According to r2SCAN+rVV10, Pu$_{2}$InKCl$_{8}$ (space group P2/m) has a net magnetic moment of 0.83 μB per atom. At the DFT-r2SCAN level, Zn$_{3}$Ba$_{3}$Si$_{2}$ (space group Cmcm) shows an absorption of a small sphere in water (400 to 700 nm) of 20 μm²/μm³ and an absorption of a small sphere in water (700 to 1350 nm) of 6.1 μm²/μm³. At the DFT-r2SCAN level, InZnPdSc (space group F$\bar{4}$3m) shows a states at the Fermi level per eV per atom of its element (Sc 3d) of 0.85, a states at the Fermi level per eV per atom of its element (Pd 4d) of 0.17, a states at the Fermi level per eV per atom of its element (Zn 3d) of 0.012, a states at the Fermi level per eV per atom of its element (In 5s) of 0.024 and a states at the Fermi level per eV per atom of its element (In 5p) of 0.32. At the r2SCAN+rVV10 level, CuLaPBr (space group R$\bar{3}$m) shows a distance to the next valence band of 0.00 eV. At the DFT-r2SCAN level, HfLi$_{2}$S$_{3}$ (space group C2/m) shows a calculated least direct gap of 2.13 eV and a calculated band gap with spin-orbit coupling of 2.03 eV. According to DFT-r2SCAN, Fe$_{2}$Na$_{3}$Se$_{4}$ (space group Pnma) has a mean electron effective mass of 8.10 electron masses. At the r2SCAN+U+rVV10 level, Mn$_{2}$Cs$_{3}$Br$_{7}$ (space group I4/mmm) shows a mean electron effective mass of 0.43 electron masses. According to DFT-r2SCAN, Ba2Pb(AsO4)2 (space group R-3m) has a mean electron effective mass of 0.97 electron masses.